According to PBEsol, the Ba₂MoO₄(001) surface (space group I4/mmm, tetragonal) (6.7-Å-thick slab) has a calculated energy gap of 0.00 eV.
At the PBEsol level, Mg₃ZrPt₂ (space group Pmc2₁, orthorhombic) (remark: without LO-TO splitting) shows a top zone-centre optical mode of 311 cm⁻¹.
According to MS0, a 2D sheet of TaMoSe₄ has an electron work function of 5.57 eV.
At the LDA level, the AgCuO₂(010) surface (space group P2₁/c, monoclinic) (9.8-Å-thick slab) shows an electron work function of 6.06 eV.
At the r2SCAN+rVV10 level, MgCu₅ (space group C2/m, monoclinic) shows a V/N of 12.3 Å³ per atom.
At the r2SCAN level, a neutral Ca vacancy (V_Ca) (10-fold site) in Ca₂Zn₂As₃ (space group P1̄, triclinic) (28-site supercell) shows a mean outward relaxation of the nearest neighbours around the defect of -0.020 Å and a maximum host-atom displacement Δr_max of 0.132 Å.
At the r2SCAN level, BaPbTiNbO6 (space group I4/mmm) shows a formation enthalpy of -2.87 eV/atom.
At the MACE-MPA-0 (machine-learned potential) level, ordered Rb₂KAs₀.₅P₀.₅ (space group C2/m, monoclinic) shows a V/N of 40.3 Å³ per atom.
At the PBEsol level, Mn₂Ni₄Zn₃ (space group C2/m, monoclinic) shows a longitudinal wave velocity of the polycrystalline aggregate of 5.412 km/s, a polycrystalline transverse sound velocity of 2.746 km/s and an elastic Debye temperature θ_D of 404.7 K.
According to vdW-DF-C09, VCrIrSi (space group F4̄3m, cubic) has a density of electronic states g(E) within roughly 0.2 eV on either side of the Fermi level of 0.418 states/eV per atom and a Fermi-surface average of v_F of 2.447 10⁵ m/s.
At the PBEsol level, a neutral Bi-on-Sc antisite defect (Bi_Sc) in Sc₂Sn₃Bi (space group I4₁/amd, tetragonal) (24-atom supercell, referenced to the pure elements) shows an energy of formation of 2.48 eV.
According to HSE06, the (11-20) surface of CuIrS2 (space group R-3m) (7.1 Å film) (remark: doubtful: it includes the strain energy of another functional's geometry) has an E_surf of 1.08 J/m².
According to r2SCAN, TiCo₄Au (space group F4̄3m, cubic) (remark: doubtful) has a density of electronic states g(E) within roughly 0.4 eV on either side of the Fermi level of 0.990 states/eV per atom, a spin polarization around the Fermi energy of -53.80 % and a largest local magnetic moment (spin contribution) of 1.785 μ_B.
According to r2SCAN, CoPt2Ni (space group Cm) has a density of electronic states g(E) within roughly 0.4 eV on either side of the Fermi level of 0.893 states/eV per atom, a spin polarization around the Fermi energy of -61.82 % and a largest local magnetic moment (spin contribution) of 2.213 μ_B.
According to LDA, Sr5CaSe6 (space group P-62m) (remark: doubtful: it includes the strain energy of another functional's geometry) has a formation enthalpy of -2.12 eV/atom.
At the M06-SX level, ZnInAl10 (space group C2/m) shows a calculated energy gap of 0.00 eV.